Simulation summary

| Formula | Symmetry | Functional | Remark | Formation energy [eV per atom] |
|---|---|---|---|---|
| Be1 S1 Se4 Zn4 | R3m, no. 160 | PET-OMat-S (machine-learned potential) | - | -0.72 |
| La1 Ni1 Sb1 | P6<sub>3</sub>/mmc, no. 194 | hybrid DFT (HSE06) | - | -1.06 |
| Al2AsSb | P4/nmm | PET-OMat-S (machine-learned potential) | - | 0.05 |
| Pt3 Ru1 | Pm-3m, no. 221 | r²SCAN+rVV10 | - | 0.07 |
| Br1 Cd2 Cl1 F4 Na2 | I4mm, no. 107 | DFT (r2SCAN) | - | -2.27 |
| TiZrMoSi6 | P2 | DFT (r2SCAN) | - | -0.47 |
| Be2 P3 Sb1 Sn2 | C2, no. 5 | LAK | doubtful: it includes the strain energy of another functional's geometry | -0.15 |
| MgWRu2 | P4/mmm | rSCAN | doubtful: it includes the strain energy of another functional's geometry | -0.13 |
| Al3 Cu1 Ru2 | P4/mmm, no. 123 | DFT (r2SCAN) | - | -0.64 |
| Co2 O6 Sb1 Sc1 | R3, no. 146 | DFT (PBEsol) | not the ground state | -1.64 |
| ordered Ga<sub>0.5</sub>Al<sub>0.5</sub>Se | Pnma, no. 62 | MS2 | doubtful: it includes the strain energy of another functional's geometry | -0.65 |
| Co1 Cu1 P1 | P4/nmm, no. 129 | DFT (PBEsol) | - | -0.38 |
| Au1 Sn1 Y1 | P6<sub>3</sub>mc, no. 186 | DFT (r2SCAN) | - | -0.93 |
| Ti2SiO6 | C2 | rSCAN | doubtful: it includes the strain energy of another functional's geometry | -3.17 |
| Cl6 Mg1 Zn2 | C2/m, no. 12 | HSE06+D3(BJ) | - | -1.59 |
| Ag3NbS4 | P-43m | DFT (r2SCAN) | - | -0.58 |